Computed values

- F$_{3}$O$_{3}$TeTl (space group R3, No. 146): r2SCAN+rVV10 density 6.57 g/cm^3, E$_{hull}$ (compound itself excluded from the hull) 103 meV per atom, cohesive energy 3.45 eV per atom
- NaTaWO6 (space group Imma): r2SCAN atomic volume 15.4 Å3/atom